harmonic transition-state theory on r²SCAN+rVV10//rev-vdW-DF2 gives the reaction CH3CH2CH2C* → CH3CH2CHC* + H* on N/Ti-terminated TiN(100) (remark: the same calculation in rev-vdW-DF2 missed its lab check on barriers) a log₁₀ of the forward rate constant k<sub>f</sub> (s⁻¹) at 200 °C of 3.7, a log₁₀ of the forward rate constant k<sub>f</sub> (s⁻¹) at 300 °C of 5.3, a log₁₀ of the forward rate constant k<sub>f</sub> (s⁻¹) at 400 °C of 6.4 and a log10(k<sub>rev</sub>/s⁻¹) at 300 °C, per site at unit coverages of 8.1.